Computed values

O4RuTi(0 1 0) surface (Cmmm), 6.7 Å slab
functional: DFT-PBE
mean nearest-neighbour distance: 1.889 Å
film thickness measured between the outermost atomic centers: 6.062 Å
smallest interatomic separation: 1.824 Å

MnSb(11-20) surface (P6_3/mmc), 8.0 Å slab
functional: DFT-PBEsol
mean nearest-neighbour distance: 2.654 Å
film thickness measured between the outermost atomic centers: 6.196 Å
smallest interatomic separation: 2.647 Å

InN5Y4(0 1 0) surface (Immm), 4.8 Å slab
functional: DFT-PBEsol
mean nearest-neighbour distance: 2.266 Å
film thickness measured between the outermost atomic centers: 2.897 Å
smallest interatomic separation: 2.243 Å

NiPdSi2(0 1 0) surface (Pmn2_1), 10.7 Å slab
functional: DFT-r2SCAN
mean nearest-neighbour distance: 2.334 Å
film thickness measured between the outermost atomic centers: 9.572 Å
smallest interatomic separation: 2.254 Å

AlAs2Ga2Sb(1 0 0) surface (Pmn2_1), 8.2 Å slab
functional: DFT-PBEsol
mean nearest-neighbour distance: 2.480 Å
film thickness measured between the outermost atomic centers: 6.980 Å
smallest interatomic separation: 2.436 Å

Ag2Mg(1 1 0) surface (C2/m), 5.9 Å slab
functional: DFT-PBE
mean nearest-neighbour distance: 2.801 Å
film thickness measured between the outermost atomic centers: 4.638 Å
smallest interatomic separation: 2.771 Å

half-Heusler CoSbZr(1 1 0) surface, 4.3 Å slab
functional: DFT-r2SCAN
mean nearest-neighbour distance: 2.393 Å
film thickness measured between the outermost atomic centers: 2.515 Å
smallest interatomic separation: 2.278 Å

B2 CaCd (Pm-3m), (110) surface, 8.0 Å film
functional: DFT-PBEsol
mean nearest-neighbour distance: 3.214 Å
film thickness measured between the outermost atomic centers: 5.393 Å
smallest interatomic separation: 3.161 Å

MnO2, (100) film, roughly 9 Å in thickness, outermost O sites occupied by S
functional: DFT (LDA)
mean nearest-neighbour distance: 1.893 Å
out-of-plane distance between the outermost atoms: 9.457 Å
distance from a substituted site to the nearest host atom in the film: 2.189 Å

GeNiPdSi(0 1 0) surface (Pmc2_1), 17.7 Å slab
functional: DFT-PBEsol
mean nearest-neighbour distance: 2.351 Å
film thickness measured between the outermost atomic centers: 16.54 Å
smallest interatomic separation: 2.286 Å

ZrTiGeSi3 (C2), (100) surface, 6.6 Å film
functional: DFT-PBE
mean nearest-neighbour distance: 2.560 Å
film thickness measured between the outermost atomic centers: 4.723 Å
smallest interatomic separation: 2.464 Å

BP, (110) film, roughly 8 Å in thickness, outermost P sites occupied by N
functional: DFT (LDA)
mean nearest-neighbour distance: 1.729 Å
out-of-plane distance between the outermost atoms: 5.437 Å
distance from a substituted site to the nearest host atom in the film: 1.539 Å